Calculated properties

| formula | symmetry | system | method | remark | result |
|---|---|---|---|---|---|
| OH-terminated m-HfO<sub>2</sub>(-111) (terminal OH: 2.3 nm⁻², bridging OH: 2.3 nm⁻²) | - | F atom (bonded to Hf of the surface) of intact adsorbed SF4, adsorption density 0.76 nm⁻² | PBEsol ΔSCF on r²SCAN+rVV10 geometries | its lab check passed, but had no case like this; partly dissociated, with a bond stretched by over 18%; at best metastable, as a reacted form is lower | F 1s binding energy (referenced to the vacuum level of the adsorbate-free surface, calibrated to one measured line) 689.46 eV |
| bare Ta(110) | - | surface Ta atom (bonded to H and 10 Ta, and to C and O of the adsorbate; 0.1 Å above the adsorbate-free surface's top heavy atom) beside reacted AlMe2(OiPr) (split into C5H12AlO (on Ta) and H (on Ta)), coverage 0.81 per nm² | r²SCAN on r²SCAN+rVV10 geometries | other products may be lower | Bader atomic charge q(Ta) in the electronic ground state 0.34 e; Q<sub>Bader</sub> of Ta (final state, incl. core-hole charge) -0.35 e |
| monoclinic ZrO2 | P21/c | vanadium (V, which isn't a vacancy) on Zr's site, charge +2, spin 1/2, about C1 symmetry, nucleus: Zr with 7 O at 2.03 to 2.23 Å, 2.22 Å from the atom with the most spin | HSE06 | hardly checked against measurements for such a metal; a lower, rearranged state exists; the isotropic part is numerically unsure by about 3 MHz; the isotropic part lacks core polarization | smallest-magnitude principal value of the ⁹¹Zr hyperfine tensor 8.89 MHz; ⁹¹Zr principal hyperfine coupling constant of intermediate magnitude 9.87 MHz; largest-magnitude principal value of the ⁹¹Zr hyperfine tensor 10.8 MHz |
| cubic Mo<sub>3</sub>Al | #223 | vacancy-mediated migration of tungsten, Mo-substitutional, in a pair with V_Mo, rich limits at Δμ<sub>i</sub> = 0 or zero vacancy formation energy, whichever is reached first, without other compounds | PBEsol on r²SCAN geometries | the same calculation in r2SCAN missed its lab check; diffusion in real samples may be far faster | Mo-rich activation energy for diffusion via equilibrium vacancies 6.82 eV; Al-rich activation energy for diffusion via equilibrium vacancies 6.51 eV |